monoclinic GaAlTe3 (space group #9) by r²SCAN => net magnetization 0.00 μB per atom
RbSrBiO3 (space group P-3) by r²SCAN => computed lowest direct bandgap 3.63 eV
RhIrS3 (space group P2/c) by r²SCAN => computed lowest direct bandgap 0.55 eV
orthorhombic In3AsS3 (space group #38) by r²SCAN => density ρ 4.34 g/cm^3, formation energy ΔE_cp relative to the most competing phases 55 meV/atom, cohesion energy 3.31 eV atom⁻¹
AcAgBi2 (space group P4/nmm) by r²SCAN => smallest principal value of the phonon-limited resistivity tensor at 300 K 26.46 uOhm cm, electrical resistivity anisotropy ratio (max/min) 15.89, electrical resistivity due to phonon scattering at 77 K, calculated with Ziman's formula and the r2SCAN functional 9.04 uOhm cm, r2SCAN phonon-limited TCR at 300 K 0.34 % per K, Drude mean free time of electrons at 300 K from the r2SCAN functional 6.1 fs, unscreened plasma frequency ω_p from the r²SCAN functional 4.57 eV
cubic antiperovskite Li3HS by HSE06 => computed lowest direct bandgap 5.69 eV
trigonal Sr2Ni5Si3 (space group #164) by r2SCAN+rVV10 => density ρ 5.54 g/cm^3, formation energy ΔE_cp relative to the most competing phases 24 meV/atom, cohesion energy 4.81 eV atom⁻¹, electronic DOS g(E_F) 0.50 per eV per atom
hexagonal KBa4Zn2Al3Sb (space group #187) by r²SCAN => minimum over directions of the r2SCAN phonon-limited resistivity ρ at 300 K 26.82 uOhm cm, resistivity ratio of the least conductive to the most conductive direction at the r2SCAN level 9.62, electrical resistivity due to phonon scattering at 77 K, calculated with Ziman's formula and the r2SCAN functional 7.44 uOhm cm, r2SCAN phonon-limited TCR at 300 K 0.354 % per K, Drude mean free time of electrons at 300 K from the r2SCAN functional 24.5 fs, unscreened plasma frequency ω_p from the r²SCAN functional 2.28 eV
tetragonal CaCd2In (space group #123) by PBEsol => formation energy from the elements -0.28 eV atom⁻¹
Y2AgHg3 (space group Pmm2) by r2SCAN+rVV10 => computed band-gap energy 0.00 eV
trigonal Rh2Al2Si (space group #164) by r²SCAN => cell volume per atom 14.8 A^3/atom
tetragonal BaTiO3 (space group #127) by r²SCAN => formation energy from the elements -3.41 eV atom⁻¹ [measured: BaTiO3 (P4mm): formation enthalpy -397.6 kcal/mol (298 K)]
monoclinic Zr2SnO5 (space group #14) by r²SCAN => cell volume per atom 14.9 A^3/atom
orthorhombic NbO2I (space group #62) by r2SCAN+D4 => cell volume per atom 19.6 A^3/atom
orthorhombic K2PdC2 (space group #71), gap: HSE06, wavelength: 589, thickness: 500 by r2SCAN with independent particles and HSE06's gap => independent-particle electronic dielectric constant 5.13
orthorhombic NbFeP (space group #62) by r²SCAN => root-mean-square band velocity at E_F 2.51 10⁵ m/s
Ba4N2HCl (space group P-3m1) by r2SCAN+rVV10 => computed lowest direct bandgap 1.82 eV
K2ZrO3 (space group Cmcm) by r2SCAN, averaged at 300 K => direction-averaged hole mass 2.21 m_e
Pd2OCl2 (space group I41/amd) by rev-vdW-DF2 => formation energy from the elements -0.55 eV atom⁻¹
tetragonal Lu5Y2Pd4Ag2 (space group #139) by r²SCAN => frequency of the highest optical mode at q = 0 neglecting LO–TO splitting 146 cm^-1, wavenumber of the softest optical phonon 26 cm^-1, ν(Y) for oscillation in unison with its own images 102 cm^-1
monoclinic NaTlO (space group #8) by r2SCAN+rVV10 => pressure derivative of the average refractive index (dn/dP) 58.70 10⁻³ per GPa, maximum M_2 (longitudinal acoustic mode) 154.64 10⁻¹⁵ s³/kg, Brillouin figure (n⁷p²/ρv)_max 1107.1 10⁻⁹ m² s/kg
rhombohedral BaZnBO3 (space group #166) by HSE06+D3 => formation energy from the elements -2.37 eV atom⁻¹
orthorhombic ScSeI (space group #59) by r2SCAN, of the electrons alone => Δn 0.412, refractive index 2.461
hexagonal Sr3Mg3CuTl2 (space group #189) by r²SCAN => cell volume per atom 29.3 A^3/atom
hexagonal Rh2BiSb (space group #187) by r²SCAN => formation energy from the elements -0.34 eV atom⁻¹
hexagonal NaSnBr3 (space group #173) by DD-r2SCANH with spin-orbit coupling => excess of the smallest direct bandgap over the fundamental bandgap at the DD-r2SCANH level 0.53 eV
tetragonal Na6CdO4 (space group #137) by G0W0@r2SCAN (with r2SCAN's spin-orbit coupling added) => computed minimum direct band gap (G0W0+SOC) 3.65 eV, computed G₀W₀+SOC gap difference E_g(direct) − E_g(fundamental) 0.00 eV
tetragonal CaTc2Si2 (space group #139) by r²SCAN => maximum on-site magnetic moment 0.70 Bohr magnetons, saturation magnetic polarisation J_s 0.00 T, magnitude of the spin polarisation of the Fermi-level density of states 0.0 %, lowest energy among non-FM spin configurations, referenced to FM -6.4 meV per magnetic atom
triclinic LaAs2 (space group #1) by r2SCAN+rVV10, an upper bound => ferroelectric double-well depth 59.5 meV/atom, barrier height ΔE for switching the polarization from +P to −P 59.5 meV/atom
CdI2-type HfTe2 by PBEsol => electrical resistivity anisotropy ratio (max/min) 2.35, smallest principal value of the phonon-limited resistivity tensor at 300 K 49.55 uOhm cm
ThCr2Si2-type LuIr2Si2 (space group #139) by r²SCAN => net transport spin polarization along the majority-spin direction 0.0 %
tetragonal NaCoGe (space group #129), spin polarization neglected by r²SCAN => formation energy from the elements -0.10 eV atom⁻¹